DFT results

According to ωB97X-D3(BJ), gaseous Ti(OC6H5)Cl3 has an electric dipole moment of 3.49 D.
According to scalar-relativistic r2SCAN, a pair of neutral Be and Au atoms in vacuum (lowest electronic state found, positive if the Au end is positive) has a dipole moment at a separation of 1.6 Å of 0.68 D and a dipole moment at a separation of 1.8 Å of 0.46 D.
According to PBE0-D3(BJ), gaseous HfCl (remark: spin-orbit coupling is treated only roughly) has a molecular dipole moment of 1.56 D, a HOMO eigenvalue of -5.12 eV, a computed HOMO–LUMO gap of 3.03 eV, a ZPE correction to the electronic energy of 2.3 kJ mol⁻¹, a S⦵(298 K) of 257 J/(mol K) and a strongest infrared absorption peak, harmonic wavenumber of 378 cm⁻¹.
According to PBE0-D3(BJ), gaseous Ba(OH)2 has a molecular dipole moment of 4.15 D, a HOMO eigenvalue of -6.75 eV, a computed HOMO–LUMO gap of 5.75 eV, a ZPE correction to the electronic energy of 62.0 kJ mol⁻¹, a S⦵(298 K) of 311 J/(mol K) and a strongest infrared absorption peak, harmonic wavenumber of 384 cm⁻¹.
At the rev-vdW-DF2 level, gaseous Rh(C5H4NO2)(CO)2 (C5H4NO2 has SMILES O=c1ccccn1[O-]) (from the crystal with space group P21/c, 4 formula units per primitive cell) shows an electric dipole moment of 5.55 D, a mean r(Rh–C) of 1.835 Å and a mean r(Rh–O) of 2.036 Å.
According to ωB97X-D3(BJ), gaseous Ti(OOH)Br3 has an electric dipole moment of 2.32 D.
At the PBE0-D3(BJ) level, gaseous Cr(PF3)4 shows a molecular dipole moment of 3.16 D, a HOMO eigenvalue of -7.25 eV, a computed HOMO–LUMO gap of 3.95 eV, a ZPE correction to the electronic energy of 114.7 kJ mol⁻¹, a S⦵(298 K) of 605 J/(mol K) and a strongest infrared absorption peak, harmonic wavenumber of 878 cm⁻¹.
At the ωB97M-V without VV10//ωB97X-D3(BJ) level, gaseous MgBr2 (name: magnesium dibromide) shows an electric dipole moment of 0.00 D.
At the scalar-relativistic r2SCAN level, a pair of neutral Si and Ca atoms in vacuum (lowest electronic state found, positive if the Ca end is positive) shows a dipole moment at a separation of 0.45 Å of 1.45 D, a dipole moment at a separation of 0.5 Å of 1.62 D, a dipole moment at a separation of 0.6 Å of 2.19 D, a dipole moment at a separation of 0.7 Å of 2.42 D, a dipole moment at a separation of 0.8 Å of 4.15 D and a dipole moment at a separation of 0.9 Å of 3.34 D.
According to PBE0-D3(BJ), gaseous [AlH2(NEt2)]2 has a molecular dipole moment of 0.23 D, a HOMO eigenvalue of -7.31 eV, a computed HOMO–LUMO gap of 7.13 eV, a ZPE correction to the electronic energy of 815.0 kJ mol⁻¹, a S⦵(298 K) of 532 J/(mol K) and a strongest infrared absorption peak, harmonic wavenumber of 742 cm⁻¹.
At the ωB97X-D3(BJ) level, gaseous Al(C2H5)2(HCOO) shows an electric dipole moment of 0.96 D.
According to scalar-relativistic r2SCAN, a pair of neutral Zn and Sn atoms in vacuum (lowest electronic state found, positive if the Sn end is positive) has a dipole moment at a separation of 1.3 Å of 0.07 D, a dipole moment at a separation of 1.4 Å of -0.17 D, a dipole moment at a separation of 1.5 Å of -0.40 D, a dipole moment at a separation of 1.6 Å of -0.60 D, a dipole moment at a separation of 1.8 Å of -0.92 D and a dipole moment at a separation of 2 Å of -1.16 D.
According to scalar-relativistic r2SCAN, an isolated pair of neutral Hg and Pb atoms (lowest electronic state found, positive if the Pb end is positive) has a dipole moment at a separation of 0.45 Å of 0.58 D, a dipole moment at a separation of 0.5 Å of 0.47 D, a dipole moment at a separation of 0.6 Å of 0.99 D, a dipole moment at a separation of 0.7 Å of 0.98 D, a dipole moment at a separation of 0.8 Å of 1.09 D and a dipole moment at a separation of 0.9 Å of 1.21 D.
At the scalar-relativistic r2SCAN level, a pair of neutral Li and Zn atoms in vacuum (lowest electronic state found, positive if the Zn end is positive) shows a dipole moment at a separation of 0.7 Å of -3.71 D, a dipole moment at a separation of 0.8 Å of -3.33 D, a dipole moment at a separation of 0.9 Å of -3.04 D, a dipole moment at a separation of 1 Å of -2.87 D, a dipole moment at a separation of 1.1 Å of -2.77 D and a dipole moment at a separation of 1.2 Å of -2.69 D.
At the PBE0-D3(BJ) level, gaseous W(NEt2)5 shows a molecular dipole moment of 0.37 D, a HOMO eigenvalue of -4.10 eV, a computed HOMO–LUMO gap of 3.21 eV, a ZPE correction to the electronic energy of 1835.3 kJ mol⁻¹, a S⦵(298 K) of 884 J/(mol K) and a strongest infrared absorption peak, harmonic wavenumber of 1042 cm⁻¹.
At the ωB97M-V without VV10//ωB97X-D3(BJ) level, gaseous N2H (name: diazenyl radical) shows an electric dipole moment of 1.92 D.
According to scalar-relativistic r2SCAN, a pair of neutral Ar and Fe atoms in vacuum (lowest electronic state found, positive if the Fe end is positive) has a dipole moment at a separation of 0.2 Å of -4.22 D, a dipole moment at a separation of 0.25 Å of -4.65 D, a dipole moment at a separation of 0.3 Å of -5.55 D, a dipole moment at a separation of 0.35 Å of -3.41 D, a dipole moment at a separation of 0.4 Å of -2.58 D and a dipole moment at a separation of 0.45 Å of -2.28 D.
At the ωB97M-V without VV10//ωB97X-D3(BJ) level, gaseous NiI2 (name: nickel diiodide) shows an electric dipole moment of 0.00 D.
According to ωB97M-V without VV10//ωB97X-D3(BJ), gaseous InH2(AsH3) (name: (arsine)dihydridoindium) has an electric dipole moment of 3.15 D.
At the ωB97M-V without VV10//ωB97X-D3(BJ) level, gaseous Zr(OiPr)2 (name: diisopropoxozirconium) (remark: a ground state's spin is unsure; spin-contaminated) shows an electric dipole moment of 2.11 D.
At the ωB97M-V without VV10//ωB97X-D3(BJ) level, gaseous ZnMe2(OMe2) (name: (dimethyl ether)dimethylzinc) shows an electric dipole moment of 3.19 D.
According to ωB97M-V without VV10//ωB97X-D3(BJ), gaseous SnCl(NH2)3 (name: triamidochlorotin) has an electric dipole moment of 0.48 D.
At the PBE0-D3(BJ) level, gaseous PH2(NiPr2) shows a molecular dipole moment of 1.57 D, a HOMO eigenvalue of -6.32 eV, a computed HOMO–LUMO gap of 6.08 eV, a ZPE correction to the electronic energy of 559.8 kJ mol⁻¹, a S⦵(298 K) of 425 J/(mol K) and a strongest infrared absorption peak, harmonic wavenumber of 3130 cm⁻¹.
At the scalar-relativistic r2SCAN level, a pair of neutral Kr and Xe atoms in vacuum (lowest electronic state found, positive if the Xe end is positive) shows a dipole moment at a separation of 1.3 Å of 0.33 D, a dipole moment at a separation of 1.4 Å of 1.03 D, a dipole moment at a separation of 1.5 Å of 0.83 D, a dipole moment at a separation of 1.6 Å of 0.48 D, a dipole moment at a separation of 1.8 Å of -1.05 D and a dipole moment at a separation of 2 Å of -1.44 D.
According to ωB97M-V without VV10//ωB97X-D3(BJ), gaseous ZnEt2(PMe3) (name: diethyl(trimethylphosphine)zinc) has an electric dipole moment of 4.17 D.
At the PBE0-D3(BJ) level, gaseous SnF4(PMe3) shows a molecular dipole moment of 9.22 D, a HOMO eigenvalue of -8.48 eV, a computed HOMO–LUMO gap of 6.95 eV, a ZPE correction to the electronic energy of 321.6 kJ mol⁻¹, a S⦵(298 K) of 489 J/(mol K) and a strongest infrared absorption peak, harmonic wavenumber of 604 cm⁻¹.
According to PBE0-D3(BJ), gaseous TaCl(OH)4 has a molecular dipole moment of 1.09 D, a HOMO eigenvalue of -8.28 eV, a computed HOMO–LUMO gap of 6.96 eV, a ZPE correction to the electronic energy of 144.8 kJ mol⁻¹, a S⦵(298 K) of 401 J/(mol K) and a strongest infrared absorption peak, harmonic wavenumber of 529 cm⁻¹.
At the rev-vdW-DF2 level, gaseous Zn(C9H16NO2)2 (C9H16NO2 has SMILES CCOC([O-])=CC(C)=NC(C)C) (from the crystal with space group P21/c, 4 formula units per primitive cell) shows an electric dipole moment of 1.10 D, a mean r(Zn–O) of 1.991 Å and a mean r(Zn–N) of 1.966 Å.
According to ωB97X-D3(BJ), gaseous RhH2(acac)(cod) (acac: acetylacetonate, cod: 1,5-cyclooctadiene) (remark: a species has a lower, rearranged form) has an electric dipole moment of 2.41 D.
At the PBE0-D3(BJ) level, gaseous Ga(NHMe)3 shows a molecular dipole moment of 0.62 D, a HOMO eigenvalue of -6.08 eV, a computed HOMO–LUMO gap of 5.73 eV, a ZPE correction to the electronic energy of 423.6 kJ mol⁻¹, a S⦵(298 K) of 451 J/(mol K) and a strongest infrared absorption peak, harmonic wavenumber of 2992 cm⁻¹.
At the PBE0-D3(BJ) level, gaseous Hf(OMe)4(NHMe2) shows a molecular dipole moment of 1.49 D, a HOMO eigenvalue of -7.12 eV, a computed HOMO–LUMO gap of 6.84 eV, a ZPE correction to the electronic energy of 683.8 kJ mol⁻¹, a S⦵(298 K) of 645 J/(mol K) and a strongest infrared absorption peak, harmonic wavenumber of 1193 cm⁻¹.
According to ωB97M-V without VV10//ωB97X-D3(BJ), gaseous TaHF (name: fluorohydridotantalum) (remark: a ground state's spin is unsure) has an electric dipole moment of 1.45 D.